PET-OMAD-S (machine-learned potential) predicts that Ga2PAs (space group P3m1) has a compression modulus of 70 GPa.
PBE predicts that PtTl2 (space group I4/mcm) has a compression modulus of 64 GPa.
SevenNet-0 (machine-learned potential) predicts that TiHfC₂ (space group R3m, rhombohedral) has a compression modulus of 167 GPa.
PBEsol gives TlInI₂ (space group P4/mmm, tetragonal) a compression modulus of 24 GPa.